When Mo(C6H6)2 adsorbed on a full inhibitor layer of aniline (bound by aniline → C6H6N* + ½ H2; 2.0 per nm²) on clean W(110) (1.48 nm² surface unit cell) is calculated with rev-vdW-DF2//r2SCAN+rVV10 (remark: not checked against measurements; a structure isn't fully relaxed), the adsorption energy of the intact molecule, negative when bound is -0.79 eV.
When MoO2Cl2 adsorbed on a full inhibitor layer of thiophene (bound by thiophene → C4H3S* + ½ H2; 3.9 per nm²), less one molecule per cell, on clean TiN(100) surface (1.78 nm² surface unit cell) is calculated with optB88-vdW//r2SCAN+rVV10 (remark: not checked against measurements; its electronic state is in doubt), the adsorption energy of the intact molecule, negative when bound is -3.93 eV.
We ran HSE06-D3(BJ)//r2SCAN+rVV10 on tetrakis(dimethylamido)hafnium adsorbed on β-Si$_3$N$_4$(0001) with mixed OH/NH termination (6.0 and 6.0 groups per nm², respectively) (1.50 nm² surface unit cell) (remark: not checked against measurements; the slab has a lower form) and found that its adsorption energy of the intact molecule, negative when bound is -1.03 eV.
When H2O adsorbed on a full inhibitor layer of ethanethiol (bound by EtSH + OH* → C2H5S* + H2O; 3.3 per nm²) on a-HfO$_2$ (6.7 OH/nm²) (1.19 nm² surface unit cell) is calculated with rev-vdW-DF2//r2SCAN+rVV10 (remark: r2SCAN+rVV10 missed its lab check on layers' densities and losses; one patch of a glass that a learned potential made; the reference surface relaxed to a lower form), the adsorption energy of the intact molecule, negative when bound is -0.59 eV.
We ran rev-vdW-DF2//r2SCAN+rVV10 on tricarbonyl(1,3-cyclohexadiene)ruthenium adsorbed on a full inhibitor layer of butylphosphonic acid (bound by BuPO3H2 → PC4H10O3* + ½ H2; 5.7 per nm²) on clean Ru(0001) (1.57 nm² surface unit cell) (remark: not checked against measurements; the reference layer relaxed to a lower form) and found that its adsorption energy of the intact molecule, negative when bound is -0.41 eV.
We ran ωB97M-V//r2SCAN+rVV10 on (tert-butyl)phosphine adsorbed on amorphous SiO2 with 4.1 OH per nm² (1.45 nm² cell) (remark: not checked against measurements; one patch of a glass that a learned potential made; the slab has a lower form) and found that its adsorption energy of the intact molecule, negative when bound is -0.84 eV.
We ran rev-vdW-DF2//r2SCAN+rVV10 on H2O adsorbed on a full inhibitor layer of aniline (bound by aniline + OH* → C6H6N* + H2O; 2.7 per nm²) on a-TiO$_2$ (4.1 OH/nm²) (1.46 nm² surface unit cell) (remark: r2SCAN+rVV10 missed its lab check on layers' densities and losses; one patch of a glass that a learned potential made) and found that its adsorption energy of the intact molecule, negative when bound is -0.57 eV.
We ran rev-vdW-DF2//r2SCAN+rVV10 on MoOCl4 adsorbed on a full inhibitor layer of 3-hexyne (bound by hexyne → C6H9* + ½ H2; 3.3 per nm²), less one molecule per cell, on clean Mo(110) (1.54 nm² surface unit cell) (remark: not checked against measurements) and found that its adsorption energy of the intact molecule, negative when bound is -4.27 eV.
We ran optB88-vdW//r2SCAN+rVV10 on RuO4 adsorbed on a full inhibitor layer of pyridine (bound by pyridine → C5H4N* + ½ H2; 4.7 per nm²) on clean Cu(111) (1.48 nm² surface unit cell) (remark: not checked against measurements; the inhibitors move aside, over an unknown barrier) and found that its adsorption energy of the intact molecule, negative when bound is -1.85 eV.
We ran HSE06-D3(BJ)//r2SCAN+rVV10 on HfCl4 adsorbed on Cl-terminated Si(100)-(2×1), one Cl per surface dimer atom (1.18 nm² surface unit cell) (remark: not checked against measurements) and found that its adsorption energy of the intact molecule, negative when bound is -0.44 eV.
We ran r2SCAN+rVV10 on MoCl5 adsorbed on a full inhibitor layer of (dimethylamino)dimethyl(octyl)silane (bound by SiMe2(nOct)(NMe2) + H* → SiC10H23* + C2H7N; 2.7 per nm²), less one molecule per cell, on a-Al$_2$O$_3$ (7.2 OH/nm²) (1.11 nm² surface unit cell) (remark: not checked against measurements; energies may be too low, as the slab itself rearranged; it binds more strongly between the inhibitors; one patch of a glass that a learned potential made; the slab has a lower form) and found that its adsorption energy of the intact molecule, negative when bound is -0.87 eV.
When bis(ethylcyclopentadienyl)ruthenium adsorbed on a full inhibitor layer of butylphosphonic acid (bound by BuPO3H2 + OH* → PC4H10O3* + H2O; 1.4 per nm²) on amorphous WO$_3$ with 4.1 OH/nm² (model of the native oxide on W) (1.46 nm² surface unit cell) is calculated with optB88-vdW//r2SCAN+rVV10 (remark: not checked against measurements; its electronic state is in doubt; one patch of a glass that a learned potential made), the adsorption energy of the intact molecule, negative when bound is -1.23 eV.